First-principles data

crystal, case, functional, remark, result
"silanol-terminated SiO2 (α-cristobalite, (101) face) with 4.9 single ≡Si–OH sites per nm²", "C atom (in C13H17O4Zr; bonded to H, 2 C and Zr; C-C 1.41 to 1.42 Å, C-Zr 2.52 Å; one of 4 alike) of the adsorbed product of the step O-Zr(MeCp)2(OMe)* + O3 → O-Zr(MeCp)(OMe)(MeCpO3)* (earlier: Zr(MeCp)2Me(OMe) binds at O-H and loses Me as CH4), surface coverage 0.61 nm⁻²", r2SCAN+rVV10, the product may have lower forms, r(C-H) 1.08 angstrom; vertical distance above the highest heavy atom of the adsorbate-free surface 3.9 angstrom
hydroxylated bixbyite In2O3(111) surface with 3.4 bridging OH groups per nm², "C atom (in C2H6InO; bonded to 3 H and O) of the adsorbed product of the step O-InMe2* + H2O2 → O-InMe(OMe)* + H2O (earlier: InMe3 binds at O-H and loses Me as CH4), surface coverage 0.56 nm⁻²", r2SCAN+rVV10, the product may have lower forms, r(C-H) 1.10 angstrom; r(C-O) 1.42 angstrom; vertical distance above the highest heavy atom of the adsorbate-free surface 2.5 angstrom
clean GaAs(110) surface, "C atom (bonded to 3 H and Si; one of 6 alike) of intact adsorbed SiMe3(NHSiMe3), surface coverage 0.74 nm⁻²", r2SCAN+rVV10, -, r(C-H) 1.09 angstrom; r(C-Si) 1.87 angstrom; vertical distance above the highest heavy atom of the adsorbate-free surface 3.9 angstrom
clean Ir(111) surface, "C atom (bonded to 2 H and 2 C; one of 5 alike) of intact adsorbed (1,5-cyclooctadiene)(ethylcyclopentadienyl)iridium, surface coverage 0.63 nm⁻²", r2SCAN+rVV10, "partly dissociated, with a bond stretched by over 18%", r(C-H) 1.10 angstrom; bonded C–C distance 1.52 angstrom; vertical distance above the highest heavy atom of the adsorbate-free surface 3.0 angstrom
"Pt(111), with a quarter layer of O in fcc hollows (2×2)", "C atom (in C3H9Si; bonded to 3 H and Si; one of 3 alike) of reacted SiMe3Cl (split into C3H9Si (on O) and Cl (on Pt)), coverage 0.94 per nm²", r2SCAN+rVV10, other products may be lower, r(C-H) 1.09 angstrom; r(C-Si) 1.85 angstrom; vertical distance above the highest heavy atom of the adsorbate-free surface 2.5 angstrom
clean Cu2O(111) surface, "C atom (bonded to H, O and 2 C) of intact adsorbed iPrOH, surface coverage 0.81 nm⁻²", r2SCAN+rVV10, "another termination may be more stable; the surface is metastable, as it has a lower form; includes a rearrangement of the slab", r(C-H) 1.10 angstrom; r(C-O) 1.46 angstrom; bonded C–C distance 1.51 angstrom; vertical distance above the highest heavy atom of the adsorbate-free surface 2.4 angstrom
"AlN(10-10) with coadsorbed NH2 and H, one on each first-layer Al and N atom, respectively", "C atom (in C2H3O2, which has no bond to the surface; bonded to 3 H and C) of reacted acetic acid (split into C2H3O2 (with no bond to the surface) and H (on N)), surface coverage 1.08 nm⁻²", r2SCAN+rVV10, other products may be lower, r(C-H) 1.09 angstrom; bonded C–C distance 1.51 angstrom; vertical distance above the highest heavy atom of the adsorbate-free surface 2.7 angstrom
clean Ti(0001) surface, "C atom (in C6H12NSi2; bonded to 3 H and Si; C-Si 1.86 Å) of reacted SiMe3(NHSiMe3) (split into C6H12NSi2 (on Ti) and 7 × H (on Ti)), surface coverage 0.84 nm⁻²", r2SCAN+rVV10, other products may be lower, r(C-H) 1.09 angstrom; vertical distance above the highest heavy atom of the adsorbate-free surface 4.2 angstrom
"uncovered, distorted (100) face of TaN in its cubic phase", "C atom (bonded to H and 2 C, and to Ta of the surface) of intact adsorbed Pt(MeCp)Me3, surface coverage 0.65 nm⁻²", r2SCAN+rVV10, "the thin slab distorts; the surface is metastable, as it has a lower form; partly dissociated, with a bond stretched by over 18%", r(C-H) 1.10 angstrom; bonded C–C distance 1.46 angstrom; bond length between adsorbate C and surface Ta 2.32 angstrom; vertical distance above the highest heavy atom of the adsorbate-free surface 1.7 angstrom
amorphous Al2O3 with 7.2 OH per nm², "C atom (in a molecule with no bond to the surface; bonded to 3 H and C; one of 4 alike) of intact adsorbed SiH3(NiPr2), coverage 0.90 per nm²", r2SCAN+rVV10, "one small patch, and a learned potential made the glass; the surface is metastable, as it has a lower form", r(C-H) 1.09 angstrom; bonded C–C distance 1.53 angstrom; vertical distance above the highest heavy atom of the adsorbate-free surface 3.6 angstrom
hydroxylated hexagonal La2O3(0001) with a surface OH concentration of 10.0 × 10¹⁴ cm⁻², "C atom (in C7H11HfN; bonded to H, 2 C and Hf; one of 5 alike) of the adsorbed product of the step O-H* + O-Hf(C5H5)(NMe2)2* → (O)2Hf(C5H5)(NMe2)* + HNMe2 (earlier: HfCp(NMe2)3 binds at O-H and loses NMe2 as HNMe2), surface coverage 0.83 nm⁻²", r2SCAN+rVV10, "one of several forms of this termination; the surface is metastable, as it has a lower form; the product may have lower forms", r(C-H) 1.08 angstrom; bonded C–C distance 1.41 angstrom; r(C-Hf) 2.61 angstrom; vertical distance above the highest heavy atom of the adsorbate-free surface 3.7 angstrom
"Si(100)-(2×1) with every dimer capped by one NH2 and one H, the NH2 groups aligned on one side of the row", "C atom (in C2H6In; bonded to 3 H and In; one of 2 alike) of the adsorbed product of the step N-H* + InMe3 → N-InMe2* + CH4, surface coverage 0.85 nm⁻²", r2SCAN+rVV10, the product may have lower forms, r(C-H) 1.09 angstrom; r(C-In) 2.17 angstrom; vertical distance above the highest heavy atom of the adsorbate-free surface 2.4 angstrom
amorphous Ta2O5 with 4.7 OH per nm², "C atom (in C4H14N2OZr; bonded to 3 H and N; one of 4 alike) of the adsorbed product of the step O-Zr(NMe2)3* + H2O → O-Zr(NMe2)2(OH)* + HNMe2 (earlier: Zr(NMe2)4 binds at O-H and loses NMe2 as HNMe2), coverage 0.79 per nm²", r2SCAN+rVV10, "one small patch, and a learned potential made the glass; the surface is metastable, as it has a lower form; one NMe2 had taken a further hydrogen beforehand, which the equation doesn't show; the product may have lower forms", r(C-H) 1.09 angstrom; r(C-N) 1.48 angstrom; vertical distance above the highest heavy atom of the adsorbate-free surface 0.2 angstrom
bare W(110), "C atom (bonded to H, O and C, and to 2 W of the surface) of intact adsorbed benzaldehyde, coverage 0.88 per nm²", r2SCAN+rVV10, -, r(C-H) 1.11 angstrom; r(C-O) 1.38 angstrom; bonded C–C distance 1.46 angstrom; shortest C–W bond length to the surface 2.33 angstrom; max. C-W bond length (adsorbate-substrate) 2.72 angstrom; vertical distance above the highest heavy atom of the adsorbate-free surface 2.0 angstrom
fluorine-terminated anatase TiO2(101) with 5.2 terminal and 5.2 bridging F atoms per square nanometre, "C atom (bonded to H and 2 O) of intact adsorbed HCOOH, surface coverage 0.86 nm⁻²", r2SCAN+rVV10, -, r(C-H) 1.09 angstrom; shortest C–O bond length 1.23 angstrom; distance from C to its farthest bonded O neighbor 1.30 angstrom; vertical distance above the highest heavy atom of the adsorbate-free surface 0.9 angstrom
clean β-Si3N4(10-10) surface, "C atom (bonded to 3 H and C) of intact adsorbed EtOH, surface coverage 0.76 nm⁻²", r2SCAN+rVV10, a bond of the surface opens, r(C-H) 1.09 angstrom; bonded C–C distance 1.50 angstrom; vertical distance above the highest heavy atom of the adsorbate-free surface 2.8 angstrom